DFT results

| formula | case | functional | remark | result |
|---|---|---|---|---|
| clean (0001) facet of Ru | tricarbonyl(trimethylenemethane)ruthenium adsorbed on a full inhibitor layer of 1-hexene (bound by BuCHCH2 → C6H11* + ½ H2; 4.4 per nm²), 1.57 nm² surface unit cell | r2SCAN+rVV10 | - | closest-contact distance r_min from adsorbate H to inhibitor H 2.16 Å; vertical distance of the precursor's Ru above the undisturbed layer's highest heavy atom 1.0 Å; adsorbate net charge from Bader analysis -0.01 e |
| clean (111) facet of Cu | reaction AlH3(NMe3) → AlH2(NMe3)* + H* (AlH3(NMe3) = trihydrido(trimethylamine)aluminium) at a full inhibitor layer of aniline (bound by aniline → C6H6N* + ½ H2; 5.4 per nm²), 1.48 nm² surface unit cell | optB88-vdW//r2SCAN+rVV10 | not checked against measurements; a lower path may exist; from a constrained structure, not a true saddle | TS energy relative to separated reactants 3.33 eV; reaction barrier from the adsorbed state 3.77 eV |
| amorphous HfO2 with 6.7 F per nm² | reaction [C6H7N]* + HfCl4 → [C6H7N]·HfCl4 at a full inhibitor layer of aniline (bound by aniline → aniline*; 3.3 per nm²), 1.19 nm² cell | r2SCAN+rVV10 | an unconfirmed saddle; one patch of a glass that a learned potential made; the slab has a lower form | Bader partial charge on the reacting N atom in the transition-state structure -1.22 e |
| Mo(110) with a (2×1) array of threefold-coordinated O adatoms at a coverage of 0.5 ML | reaction [C4H9S]* + HfCl4 → Cl* + [C4H9S]HfCl3* at a full inhibitor layer of butanethiol (bound by BuSH → C4H9S* + ½ H2; 5.0 per nm²), less one molecule per cell,, 1.82 nm² surface unit cell | r2SCAN+rVV10 | not checked against measurements; the reference layer relaxed to a lower form | E(adsorbed products) − E(separated reactants) -1.60 eV; reaction energy from the separated reactants to the separated products 1.64 eV |